Calculations on a recoiling Mg atom in MgO in Fm$\bar{3}$m, no. 225 (struck atom bonded to 6 O, 184 atoms per cell, 0 K, momentum transfer along [-0.1 0.11 -1], 8° off the direction to a bonded atom, O lying 2.1 Å downrange at a lateral offset of 0.3 Å) with r²SCAN molecular dynamics yield a largest single-atom E$_{kin}$ excluding the struck atom, following a recoil of 61.6 eV of 37.4 eV, a largest single-atom E$_{kin}$ excluding the struck atom, following a recoil of 74 eV of 45.5 eV, a largest single-atom E$_{kin}$ excluding the struck atom, following a recoil of 88.7 eV of 54.6 eV, a largest single-atom E$_{kin}$ excluding the struck atom, following a recoil of 97.2 eV of 60.1 eV and a largest single-atom E$_{kin}$ excluding the struck atom, following a recoil of 106 eV of 65.3 eV.